At the perturbation theory (r2SCAN) level, ordered ZnTe0.2Se0.8 (I-4m2) (temperature: 300, bands: hse06, carriers: holes, doping: 19) shows an electronic contribution to the dielectric constant as entered in AMSET of 6.8.
At the perturbation theory (r2SCAN) level, K2TiWN4 (I-4) (temperature: 300, bands: hse06, carriers: holes, doping: 19) shows an electronic contribution to the dielectric constant as entered in AMSET of 5.9.
At the perturbation theory (r2SCAN) level, BeICl (Cmmm) (temperature: 300, bands: hse06, carriers: holes, doping: 19) shows an electronic contribution to the dielectric constant as entered in AMSET of 3.3.
According to perturbation theory (r2SCAN), BaMgBiCl (P4/nmm) (temperature: 300, bands: hse06, carriers: electrons, doping: 19) has an electronic contribution to the dielectric constant as entered in AMSET of 7.3.
According to perturbation theory (r2SCAN), BaPbTi2O6 (P4mm) (temperature: 300, bands: hse06, carriers: holes, doping: 19) has an electronic contribution to the dielectric constant as entered in AMSET of 5.7.
According to perturbation theory (r2SCAN), Al4O2(BO4)(BO3) (Cmc21) (temperature: 300, bands: hse06, carriers: holes, doping: 19) has an electronic contribution to the dielectric constant as entered in AMSET of 2.6.
At the perturbation theory (r2SCAN) level, LuAgCd2Se4 (P3m1) (temperature: 300, bands: hse06, carriers: electrons, doping: 19) shows an electronic contribution to the dielectric constant as entered in AMSET of 6.7.
At the perturbation theory (r2SCAN) level, orthorhombic Bi2Se3 (Pnma) (temperature: 300, bands: hse06, carriers: electrons, doping: 19) shows an electronic contribution to the dielectric constant as entered in AMSET of 14.7.
According to perturbation theory (r2SCAN), B1 CaO (temperature: 300, bands: hse06, carriers: holes, doping: 19) has an electronic contribution to the dielectric constant as entered in AMSET of 3.5.
At the perturbation theory (r2SCAN) level, ZnBe4S5 (I-4) (temperature: 300, bands: hse06, carriers: holes, doping: 19) shows an electronic contribution to the dielectric constant as entered in AMSET of 5.1.
According to perturbation theory (r2SCAN), Mg2GeO4 (Fd-3m) (temperature: 300, bands: hse06, carriers: electrons, doping: 19) has an electronic contribution to the dielectric constant as entered in AMSET of 3.2.
According to perturbation theory (r2SCAN), CuBSeS (I2_12_12_1) (temperature: 300, bands: hse06, carriers: holes, doping: 19) has an electronic contribution to the dielectric constant as entered in AMSET of 8.4.
At the perturbation theory (PBEsol) level, SmAgSe2 (P3m1) (temperature: 300, carriers: holes, doping: 19) shows an electronic contribution to the dielectric constant as entered in AMSET of 9.1.
At the perturbation theory (r2SCAN) level, BeO (P4_2/mnm) (temperature: 300, bands: hse06, carriers: holes, doping: 19) shows an electronic contribution to the dielectric constant as entered in AMSET of 2.9.
According to perturbation theory (r2SCAN), ordered Mg0.5Zn0.5O (I4_1/amd) (temperature: 300, bands: hse06, carriers: holes, doping: 19) has an electronic contribution to the dielectric constant as entered in AMSET of 3.8.
According to r²SCAN, LiGaO2 (I-42d) (temperature: 300, carriers: electrons, doping: 19) has an electronic contribution to the dielectric constant as entered in AMSET of 3.1, a static relative permittivity supplied to AMSET of 6.6, an effective polar optical phonon energy ħω_po of 79 meV and a longitudinal modulus used as AMSET input of 162 GPa.
According to r²SCAN, NaLiS (P4/nmm) (temperature: 300, carriers: holes, doping: 19) has an electronic contribution to the dielectric constant as entered in AMSET of 3.6, a static relative permittivity supplied to AMSET of 8.9, an effective polar optical phonon energy ħω_po of 37 meV and a longitudinal modulus used as AMSET input of 73 GPa.
According to perturbation theory (r2SCAN), RbCuPdTe5 (P2_1/m) (temperature: 300, bands: hse06, carriers: electrons, doping: 19) has an electronic contribution to the dielectric constant as entered in AMSET of 10.0.
According to perturbation theory (r2SCAN), PtGeTe (Pca2_1) (temperature: 600, bands: hse06, carriers: holes, doping: 19) has an electronic contribution to the dielectric constant as entered in AMSET of 25.1.
According to perturbation theory (r2SCAN), Rb2PtS2 (Immm) (temperature: 300, bands: hse06, carriers: holes, doping: 19) has an electronic contribution to the dielectric constant as entered in AMSET of 4.9.
According to perturbation theory (r2SCAN), Sr2PtH4 (I4/mmm) (temperature: 600, bands: hse06, carriers: electrons, doping: 20) has an electronic contribution to the dielectric constant as entered in AMSET of 7.8.
According to perturbation theory (r2SCAN), ZnGa2P4 (P21) (temperature: 300, bands: hse06, carriers: holes, doping: 19) has an electronic contribution to the dielectric constant as entered in AMSET of 9.4.
At the perturbation theory (r2SCAN) level, K2PbO2 (P-1) shows an electronic contribution to the dielectric constant as entered in AMSET of 3.5.
According to perturbation theory (r2SCAN), Mg2SnO4 (P4122) (temperature: 300, bands: hse06, carriers: electrons, doping: 19) has an electronic contribution to the dielectric constant as entered in AMSET of 3.3.
At the perturbation theory (r2SCAN) level, Na2ZnS2 (Ibam) (temperature: 300, bands: hse06, carriers: holes, doping: 19) shows an electronic contribution to the dielectric constant as entered in AMSET of 4.0.
According to r²SCAN, Ruddlesden-Popper Ba2PbO4 (I4/mmm) (temperature: 300, carriers: electrons, doping: 19) has an electronic contribution to the dielectric constant as entered in AMSET of 4.6, a static relative permittivity supplied to AMSET of 26.6, an effective polar optical phonon energy ħω_po of 43 meV and a longitudinal modulus used as AMSET input of 161 GPa.
According to r²SCAN, double perovskite Ba2ScTaO6 (Fm-3m) (temperature: 300, carriers: electrons, doping: 19) has an electronic contribution to the dielectric constant as entered in AMSET of 4.6, a static relative permittivity supplied to AMSET of 38.4, an effective polar optical phonon energy ħω_po of 70 meV and a longitudinal modulus used as AMSET input of 300 GPa.
According to r²SCAN, ZnScGaO4 (R3m) (temperature: 300, carriers: electrons, doping: 19) has an electronic contribution to the dielectric constant as entered in AMSET of 4.0, a static relative permittivity supplied to AMSET of 14.5, an effective polar optical phonon energy ħω_po of 71 meV and a longitudinal modulus used as AMSET input of 278 GPa.
According to perturbation theory (r2SCAN), LiRhS2 (P-3m1) (temperature: 300, bands: hse06, carriers: holes, doping: 19) has an electronic contribution to the dielectric constant as entered in AMSET of 11.7.
At the perturbation theory (r2SCAN) level, Na3Sc7S12 (C2/m) (temperature: 300, bands: hse06, carriers: holes, doping: 19) shows an electronic contribution to the dielectric constant as entered in AMSET of 6.2.
According to perturbation theory (r2SCAN), KY2CuS4 (Cmcm) (temperature: 300, bands: hse06, carriers: holes, doping: 19) has an electronic contribution to the dielectric constant as entered in AMSET of 5.8.
According to perturbation theory (r2SCAN), spinel Sn3N4 (Fd-3m) has an electronic contribution to the dielectric constant as entered in AMSET of 7.3.